Computed values

| formula | system | method | remark | result |
|---|---|---|---|---|
| a shorted capacitor of wurtzite Al0.67Sc0.33N (0001) between Pt(111) electrodes | 8 cation planes thick, ordered alloy with zigzag chains of the rarer cation, fcc Pt strained to fit the film, abrupt single-domain model, polarized from bottom to top, with one N vacancy in the outermost layer at the top interface, one per 55 Å², neutral cell | PBEsol with a finer k-mesh on r2SCAN+rVV10 geometries | not checked against measurements | vacancy formation energy (relative to N2 at 0 K, uncorrected) 1.83 eV |
| short-circuited metal-insulator-metal stack (metal: W(110), insulator: wurtzite AlN(0001)) | 8 cation planes thick, bcc W strained to fit the film, abrupt single-domain model, polarized from bottom to top, with one N vacancy in the layer of cation plane 6 from the bottom, one per 42 Å², neutral cell | PBEsol on r2SCAN+rVV10 geometries | not checked against measurements | vacancy formation energy (relative to N2 at 0 K, uncorrected) 5.10 eV |
| short-circuited metal-insulator-metal stack (metal: Al(111), insulator: wurtzite Al$_{0.67}$Sc$_{0.33}$N(0001)) | 8 cation planes thick, ordered alloy with zigzag chains of the rarer cation, fcc Al strained to fit the film, abrupt single-domain model, polarized from bottom to top, with one N vacancy in the layer of cation plane 6 from the bottom, one per 55 Å², neutral cell | r2SCAN+rVV10 | not checked against measurements; an electrode reconstructed | vacancy formation energy (relative to N2 at 0 K, uncorrected) 4.90 eV; number of electrons that the defect gives the bottom electrode's own atoms (Bader) 0.19; number of electrons that the defect gives the top electrode's own atoms (Bader) 0.12 |
| wurtzite AlN(0001) thin film sandwiched between IrAl(110) electrodes under short-circuit conditions | 8 cation planes thick, CsCl-type IrAl strained to fit the film, abrupt single-domain model, polarized from bottom to top, with one N vacancy in the outermost layer at the top interface, one per 83 Å², neutral cell | r2SCAN+rVV10 | not checked against measurements; the electrode is strained by up to 5.8% | vacancy formation energy (relative to N2 at 0 K, uncorrected) 3.39 eV; number of electrons that the defect gives the bottom electrode's own atoms (Bader) 0.07; number of electrons that the defect gives the top electrode's own atoms (Bader) 0.70 |
| ferroelectric Pca2_1 ZrO$_{2}$(111) film sandwiched between Ru(0001) electrodes under short-circuit conditions | 6 cation planes thick, hcp Ru strained to fit the film, abrupt single-domain model, polarization counted from cubic fluorite, polarized from bottom to top, with one O vacancy just under cation plane 2 from the bottom (by its place in the cubic fluorite), on a site that is fourfold in the bulk, one per 46 Å², neutral cell | LDA on r2SCAN+rVV10 geometries | not checked against measurements; includes a local reversal of the film's polarization; the defect may be spread over several sites | vacancy formation energy (relative to O2 at 0 K, uncorrected) 5.44 eV |
| a shorted capacitor of polar (Pca21) Hf0.5Zr0.5O2 (001) between Mo(110) electrodes | 8 cation planes thick, ordered alloy, bcc Mo strained to fit the film, abrupt single-domain model, polarization counted from cubic fluorite, polarized from bottom to top, with one O vacancy between cation planes 7 and 8 from the bottom, on a site that is threefold in the bulk, one per 79 Å², neutral cell | PBEsol with a finer k-mesh on r2SCAN+rVV10 geometries | not checked against measurements | vacancy formation energy (relative to O2 at 0 K, uncorrected) 5.63 eV |